We ran HSE06 on r2SCAN geometries on a Ga atom (bonded to 4 O; 3.73 Å from the defect) at an O vacancy holding one H (charge -1; as H on metal; the missing O was bonded to 2 In and 1 Ga; nearest metals In at 1.9 Å, In at 2.5 Å, Ga at 3.1 Å, Ga at 3.7 Å and Ga at 3.8 Å) in a-InGaZnO$_{4}$ (remark: such values missed their lab check; a learned potential made the glass; it may ionize in a larger cell; metals trap two of the electrons, and in HSE06 such forms are almost never as stable as charge +1) and found that its NQCC C_Q for Ga-71 is -13.8 MHz.
When a surface Co atom (bonded to 7 Si, and to C of the adsorbate; 0.2 Å below the adsorbate-free surface's top heavy atom) beside intact adsorbed Mo(CO)6 on CoSi$_{2}$(111) (bare, Si-Co-Si termination) (at a coverage of 0.91/nm²) is calculated with PBEsol ΔSCF on r2SCAN+rVV10 geometries (remark: its lab check passed, but had no case like this; its calibration, in a metal, may not carry over; at best metastable, as a reacted form is lower), the BE(Co 2p3/2) relative to the Fermi edge with single-line experimental calibration is 779.00 eV.
When gaseous TaO2H⁺ (doublet, rearranged, cation of: hydridodioxotantalum) is calculated with ωB97X-D3(BJ), the ZPE is 0.446 eV.
We ran ωB97M-V/SMD//B3LYP-D4 with no outer waters on the aqueous conversion of [Ti(C6H5O2)(OH)(H2O)4]²⁺ (octahedral, singlet, ligand bound by 1 phenolic O, protonated at phenolic O) to [TiO(C6H6O2)(H2O)4]²⁺ (octahedral, singlet, ligand bound by 1 phenolic OH, protonated at coordinated phenolic O and phenolic O) (balanced by liquid water; ligand, in any protonation state: catecholate) (remark: not checked against measurements) and found that its Gibbs energy change under standard-state conditions at 25 °C is 10.8 kJ mol⁻¹.
When wurtzite-type Ga$_{0.75}$Sc$_{0.25}$N with lanthanum substituted on 2.08% of the cation sites (zero stress, single Ga$_{35}$Sc$_{12}$LaN$_{48}$ SQS, homogeneous polarization switching via the nonpolar h-BN-like phase) is calculated with r2SCAN+rVV10, the mean anion travel with respect to the cation sublattice is 1.218 Å and the effective anion charge averaged over the switching path is -2.99 e.
We ran r2SCAN with HSE06 band edges on a Ce-on-Zr substitution in monoclinic O$_{2}$Zr (growth conditions chosen to minimise the dopant's formation energy, chemical potentials of -4.6 eV (Ce) and -4.67 eV (Zr) referenced to the elements) (remark: not checked against measurements) and found that its E$_{form}$ at the VBM (q = +2) is -0.09 eV, its E$_{form}$ at the VBM (q = 0) is 0.81 eV, its E$_{form}$ at the VBM (q = -1) is 4.58 eV and its formation energy (E$_{F}$ = E$_{g}$/2) is 0.81 eV.
We ran r²SCAN on polar orthorhombic (Pca21) Hf0.25Zr0.75O2 with Ge on 3.12% of the cation sites (stress-free, one quasi-random Zr24Hf7GeO64 cell, single domain, axis 1 the long one and 3 along the polarization as counted from fluorite) (remark: not checked against measurements) and found that its piezoelectric stress coefficient e$_{33}$ is -1.54 C/m², its piezoelectric stress coefficient e$_{31}$ is -2.21 C/m², its piezoelectric stress coefficient e$_{32}$ is -1.82 C/m², its piezoelectric stress coefficient e$_{15}$ is -0.39 C/m² and its piezoelectric stress coefficient e$_{24}$ is 0.80 C/m².
When the complex formed by a C-on-O substitution and an O vacancy in monoclinic HfO$_{2}$ in #14 (charge 0, on the O site with 3 Hf at 2.04 to 2.14 Å and the O site with 4 Hf at 2.14 to 2.25 Å, atom: C with 4 Hf at 2.08 to 2.24 Å and 1 O at 2.69 Å, part of the defect) is calculated with r²SCAN, the ground-state q$_{Bader}$(C) is -1.92 e.
When a free-standing 0.72 nm thick (100) film of Cu in #225 (slab of 4 atomic layers, ordered N adlayer (7.8 atoms/nm²) on the top surface) is calculated with PBEsol on rescaled r2SCAN geometries (remark: not checked against measurements), the [E(slab + n N) − E(slab) − (n/2) E(N$_{2}$)]/n without ZPE is -0.01 eV.
We ran r2SCAN+rVV10 on tellurium atom replacing selenium in a free-standing 2H-WSe$_{2}$ monolayer (remark: not checked against measurements) and found that its E$_{f}$ (q = 0) vs. solid Te and solid Se is 0.88 eV.
When the reaction Ru(C6H6)(chd)* → Ru(cyclo[CCHCHCHCHCH])(chd)* + H* on Ru(10-15) (chd: 1,3-cyclohexadiene) is calculated with harmonic transition-state theory on r2SCAN+rVV10//rev-vdW-DF2 (remark: the same calculation in rev-vdW-DF2 missed its lab check on barriers), the base-10 logarithm of the forward reaction rate constant in s⁻¹ at 200 °C is 11.6, the base-10 logarithm of the forward reaction rate constant in s⁻¹ at 300 °C is 11.9, the base-10 logarithm of the forward reaction rate constant in s⁻¹ at 400 °C is 12.1, the base-10 logarithm of the per-site reverse rate constant in s⁻¹ at 300 °C and unit coverages is -7.0 and the log10 of the reactive sticking coefficient at 300 °C is 0.0.
We ran one-shot HSE06 on r2SCAN+rVV10 orbitals and geometries on a T-phase (P42/nmc) Hf$_{0.5}$Zr$_{0.5}$O$_{2}$ (100) film with 8 layers of metal ions and vacuum on both sides (Miller indices referred to a 3.6 × 3.6 × 5.2 Å cell, alternating Hf and Zr planes, 1 O each replaced by 2 F per surface per 37 Å² cell) (remark: not checked against measurements; it may have no barrier to the lower form; only metastable; the k-mesh can miss a band edge) and found that its ionisation energy (mean of both faces) is 9.01 eV, its EA (average of both surfaces) is 3.14 eV and its calculated energy gap (counting any surface states) is 5.9 eV.
When an interstitial O atom in AlN$_{2}$Ti in #141 (O_N plus the kicked-out N atom, p_O$_{2}$ = 1 bar, competing compounds not considered) is calculated with r²SCAN (remark: not checked against measurements), the log₁₀ c$_{eq}$ (dissolved O atoms per host atom, T = 100 °C) is -12.2, the log₁₀ c$_{eq}$ (dissolved O atoms per host atom, T = 400 °C) is -8.9 and the log₁₀ c$_{eq}$ (dissolved O atoms per host atom, T = 800 °C) is -7.3.
We ran rev-vdW-DF2 on CH$_{3}$CCH* on Hf/N-terminated HfN(100) (remark: this method missed its lab check on binding energies; the program warned about an electronic state) and found that its harmonic-oscillator adsorption free energy at 10 Pa, 200 °C is -0.44 eV, its harmonic-oscillator adsorption free energy at 10 Pa, 300 °C is -0.19 eV and its harmonic-oscillator adsorption free energy at 10 Pa, 400 °C is 0.06 eV.
When the gas-phase reaction Al(CH3CH(CH2)CH3)F2 → Al(CH3CHCH2)F2 + CH3 is calculated with ωB97M(2)//PBE0-D3(BJ) (remark: not checked against measurements), the ΔH$_{rxn}$ at 298 K is 346.7 kJ mol⁻¹.
We ran r2SCAN on r2SCAN+rVV10 geometries on reacted H2O2 (split into 2 × OH (on W)) on bare W(110) slab (at a coverage of 0.88/nm²) (remark: other products may be lower) and found that its work function of the adsorbate-covered surface is 4.01 eV.